Calculated properties

| Compound | Symmetry | experimental value | Theory | Result |
|---|---|---|---|---|
| TlCuCdSe₂ | I4̄m2 | - | r²SCAN | density 7.30 g cm⁻³; atomization energy per atom 2.84 eV atom⁻¹ |
| Sc₂Zr₂MoTc₇ | P3m1 | - | r²SCAN | density 8.55 g cm⁻³; atomization energy per atom 6.06 eV atom⁻¹; N(E_F) 1.054 per eV per atom |
| cubic antiperovskite Na₃HTe | - | - | r²SCAN | density 3.12 g cm⁻³; formation energy ΔE_cp relative to the most competing phases -8 meV atom⁻¹; atomization energy per atom 2.37 eV atom⁻¹ |
| Rb₂SrBeI₆ | C2/c | - | r²SCAN | density 3.43 g cm⁻³; formation energy ΔE_cp relative to the most competing phases 40 meV atom⁻¹; atomization energy per atom 2.92 eV atom⁻¹ |
| TiMo₂B₄ | Immm | - | r²SCAN | density 7.06 g cm⁻³; formation energy ΔE_cp relative to the most competing phases 25 meV atom⁻¹; atomization energy per atom 6.57 eV atom⁻¹; N(E_F) 0.36 per eV per atom |
| Li₃NbO₄ | Pmn2₁ | - | r²SCAN | density 3.31 g cm⁻³; formation energy ΔE_cp relative to the most competing phases 21 meV atom⁻¹; atomization energy per atom 5.42 eV atom⁻¹ |
| YRh2Zn3 | P6/mmm | - | r²SCAN+rVV10 | density 8.33 g cm⁻³; formation energy ΔE_cp relative to the most competing phases 4 meV atom⁻¹; atomization energy per atom 4.09 eV atom⁻¹; N(E_F) 0.49 per eV per atom |
| POF₃ | P3̄m1 | POF3 (phase not stated): density 1.7 g/cm³ (at the melting point) | r²SCAN+rVV10 | density 2.48 g cm⁻³; formation energy ΔE_cp relative to the most competing phases -19 meV atom⁻¹; atomization energy per atom 4.48 eV atom⁻¹ |
| Rb3KTe4 | P-6m2 | - | r²SCAN | density 3.55 g cm⁻³; formation energy ΔE_cp relative to the most competing phases 6 meV atom⁻¹; atomization energy per atom 2.54 eV atom⁻¹ |
| Na₅TaO₅ | C2/c | - | r²SCAN | density 4.09 g cm⁻³; formation energy ΔE_cp relative to the most competing phases -1 meV atom⁻¹; atomization energy per atom 4.71 eV atom⁻¹ |
| YTiSi | P4/nmm | - | r²SCAN | density 4.41 g cm⁻³; formation energy ΔE_cp relative to the most competing phases -34 meV atom⁻¹; atomization energy per atom 5.23 eV atom⁻¹; N(E_F) 0.40 per eV per atom |
| MgBeB2O5 | P21/c | - | r²SCAN | density 2.70 g cm⁻³; formation energy ΔE_cp relative to the most competing phases 39 meV atom⁻¹; atomization energy per atom 6.34 eV atom⁻¹ |
| NaLuSi | F-43m | - | r²SCAN | density 4.90 g cm⁻³; atomization energy per atom 3.59 eV atom⁻¹ |
| LiMg₂In₃ | Pmma | - | r²SCAN | density 5.08 g cm⁻³; formation energy ΔE_cp relative to the most competing phases 43 meV atom⁻¹; atomization energy per atom 2.21 eV atom⁻¹; N(E_F) 0.33 per eV per atom |
| LiBeGe | P4/nmm | - | r²SCAN | density 3.46 g cm⁻³; formation energy ΔE_cp relative to the most competing phases 81 meV atom⁻¹; atomization energy per atom 3.21 eV atom⁻¹; N(E_F) 0.26 per eV per atom |
| LiBeSb | P6₃mc | - | r²SCAN | density 4.50 g cm⁻³; formation energy ΔE_cp relative to the most competing phases 15 meV atom⁻¹; atomization energy per atom 2.97 eV atom⁻¹ |
| LiBiMgO4 | Imma | - | r²SCAN | density 5.91 g cm⁻³; formation energy ΔE_cp relative to the most competing phases 12 meV atom⁻¹; atomization energy per atom 4.22 eV atom⁻¹ |
| Y₂Pt₃Ga | R3̄m | - | GGA-PBE | density 12.22 g cm⁻³; formation energy ΔE_cp relative to the most competing phases 47 meV atom⁻¹; atomization energy per atom 5.69 eV atom⁻¹; N(E_F) 0.51 per eV per atom |
| LiBe₂AlS₄ | I4̄ | - | r²SCAN | density 2.24 g cm⁻³; formation energy ΔE_cp relative to the most competing phases 43 meV atom⁻¹ |
| HgBr₂ | P4₂/mnm | HgBr2 (Cmc21): cohesive energy 1.57 eV per atom (heats of formation); HgBr2 (rhombic, Cmc21): density 6.109 g/cm³ (298 K) | r²SCAN+rVV10 | density 6.20 g cm⁻³; formation energy ΔE_cp relative to the most competing phases 29 meV atom⁻¹; atomization energy per atom 1.75 eV atom⁻¹ |
| KAgTe | Cmcm | - | r²SCAN+rVV10 | density 4.55 g cm⁻³; atomization energy per atom 2.85 eV atom⁻¹ |
| Sc₂RhO₂ | I4/mmm | - | r²SCAN+rVV10 | density 5.30 g cm⁻³; formation energy ΔE_cp relative to the most competing phases 522 meV atom⁻¹; atomization energy per atom 6.38 eV atom⁻¹; N(E_F) 0.77 per eV per atom |
| Hf(CN₂)₂ | Pbcn | - | r²SCAN | density 3.80 g cm⁻³; formation energy ΔE_cp relative to the most competing phases 25 meV atom⁻¹; atomization energy per atom 6.45 eV atom⁻¹ |
| TlBa2TaO6 | I4/m | - | r²SCAN | density 8.40 g cm⁻³; formation energy ΔE_cp relative to the most competing phases -38 meV atom⁻¹; atomization energy per atom 5.79 eV atom⁻¹ |
| ScBeB | P6₃/mmc | - | r²SCAN | density 3.08 g cm⁻³; formation energy ΔE_cp relative to the most competing phases 136 meV atom⁻¹; N(E_F) 0.36 per eV per atom |
| Tc₃Sb₇ | Im3̄m | - | r²SCAN | density 8.88 g cm⁻³; formation energy ΔE_cp relative to the most competing phases -49 meV atom⁻¹; atomization energy per atom 3.76 eV atom⁻¹; N(E_F) 0.55 per eV per atom |
| LiNO₂ | Imm2 | - | r²SCAN+D4 | density 2.21 g cm⁻³; formation energy ΔE_cp relative to the most competing phases 130 meV atom⁻¹ |
| SrPb4(PO4)3(OH) | P63 | - | r²SCAN | density 6.43 g cm⁻³; formation energy ΔE_cp relative to the most competing phases -7 meV atom⁻¹; atomization energy per atom 5.03 eV atom⁻¹ |
| Be₂BrF₃ | Ama2 | - | r²SCAN | density 2.66 g cm⁻³; formation energy ΔE_cp relative to the most competing phases 26 meV atom⁻¹; atomization energy per atom 4.82 eV atom⁻¹ |
| CeThC2 | R-3m | - | r²SCAN | density 8.93 g cm⁻³; formation energy ΔE_cp relative to the most competing phases 73 meV atom⁻¹; atomization energy per atom 6.58 eV atom⁻¹; N(E_F) 0.53 per eV per atom |
| PbLaO₂Br | Cmcm | - | r²SCAN | density 7.07 g cm⁻³; formation energy ΔE_cp relative to the most competing phases 14 meV atom⁻¹; atomization energy per atom 5.22 eV atom⁻¹ |
| K₂TlInTe₄ | I4̄2m | - | r²SCAN+rVV10 | density 5.52 g cm⁻³; formation energy ΔE_cp relative to the most competing phases 4 meV atom⁻¹; atomization energy per atom 2.88 eV atom⁻¹ |